Y2HfAs3 [I4/mmm, tetragonal] by r2SCAN => unscreened free-electron (Drude) plasma energy 4.30 eV, lowest-energy plasmon 17.39 eV, percentage of solar radiation absorbed by an opaque slab 59 %, VLT (10 nm film) 43 %, hyperbolic bandwidth 0.00 eV, mean ε2 over 800–2500 nm (interband only, no Drude term) 4.8